DFT results

cubic In2O3, Br-for-O substitution, charge +2, spin 1/2, about C1 symmetry, nucleus: O with 4 In at 2.27 to 2.54 Å and 1 Br at 2.36 Å, with the most spin | r2SCAN on HSE06 geometries (remark: in a test radical the isotropic part was over 25% off the all-electron value) | isotropic ¹⁷O hyperfine coupling a -95.1 MHz | axial ¹⁷O hyperfine coupling b (A∥ = a + 2b) -91.0 MHz
organosilicate glass (SiCOH) with CH2 as a quarter of its bridges (modelled as Si32C16O48H32), reaction Si-O + CH3OH → Si-OCH3 + H-O of one molecule with one Si-O bond, at one 1.62 Å bond picked as typical, with the attacked Si bonded to 3 O and 1 C, and the leaving O to 2 Si at an angle of 143° to the bond, in the product | r2SCAN+rVV10 (remark: the glass is a bond-switching model; other bonds change too) | distance from the attacked Si to the leaving O 2.72 Å | distance from the attacked Si to the molecule's O 1.68 Å | distance from the molecule's O to the transferred H 3.32 Å | distance from the leaving O to the transferred H 0.96 Å
LaCl3(10-10), reaction LaBr* + Cl* + HBr(g) → LaBr2* + HCl(g) at a top La atom (originally bonded to 8 Cl), 1.96 nm² cell | RPBE//r2SCAN+rVV10 (remark: not checked against measurements) | reaction energy of the ligand's uptake -0.04 eV
the gas-phase ligand exchange ZrF4 + BCl3 → ZrClF3 + BCl2F | ωB97M-V//ωB97X-D3(BJ) (remark: not checked against measurements) | reaction enthalpy at 298 K -37.6 kJ/mol | Gibbs energy of reaction at 100 °C and 1 bar -45.1 kJ/mol | Gibbs energy of reaction at 200 °C and 1 bar -47.0 kJ/mol | Gibbs energy of reaction at 300 °C and 1 bar -48.8 kJ/mol | Gibbs energy of reaction at 400 °C and 1 bar -50.5 kJ/mol
monoclinic GaInO4Zn [P2/m], Li–Al complex (Li(Zn)–Al(Ga)), cation-ordered structure, total magnetic moment 2 μB for q = +1 and 1 μB for q = 0 | HSE (remark: the pair isn't bound at some charges; from an extrapolated curve; such values missed their lab check) | relaxation energy (charge +1, from the geometry of charge 0) 0.71 eV | Huang Rhys factor (charge +1, from the geometry of charge 0) 20
hydroxylated monoclinic HfO2(-111), with 2.3 terminal OH and 2.3 bridging OH per nm², Ga atom (in C2H6GaO; bonded to O and C, and to 2 O of the surface) of the adsorbed product of the step O-GaEt2* + H2O → O-GaEt(OH)* + C2H6 (earlier: GaEt3 binds at O-H and loses Et as C2H6), coverage 0.76 per nm² | PBEsol ΔSCF on r2SCAN+rVV10 geometries (remark: its lab check passed, but had no case like this; its calibration, in a metal, may not carry over; the product may have lower forms) | core-level Ga 2p3/2 binding energy (from the vacuum level of the adsorbate-free surface, calibrated to one measured line) 1122.53 eV
amorphous indium gallium zinc oxide with an atomic ratio of In:Ga:Zn = 2:3:1, O atom (bonded to 1 In, 2 Ga and 1 Zn; 3.13 Å from the defect) at an O vacancy holding one H (charge +1; as H on metal; the missing O was bonded to 1 In and 2 Ga; nearest metals Ga at 1.6 Å, In at 2.5 Å, Ga at 2.8 Å, Ga at 2.8 Å and In at 3.2 Å) | HSE06 on r2SCAN geometries (remark: such values missed their lab check; a learned potential made the glass; includes a lasting rearrangement of the glass) | quadrupole coupling C_Q of ¹⁷O 3.03 MHz
reaction Ir(EtCp)(CO)2* → Ir(EtCp)(CO)* + CO* on Ir(111) precovered with 1.9 (EtCp) per nm², in-plane cell area 1.61 nm² | harmonic transition-state theory on r2SCAN+rVV10//rev-vdW-DF2 (remark: the same calculation in rev-vdW-DF2 missed its lab check on clean surfaces' barriers; an adsorbate's ring lies on the surface, and has nearly left its metal; may be too fast, as any rise to the separated fragments isn't counted) | log10 of the forward rate constant in s⁻¹ (200 °C) 9.7 | log10 of the forward rate constant in s⁻¹ (300 °C) 10.4 | log10 of the forward rate constant in s⁻¹ (400 °C) 10.8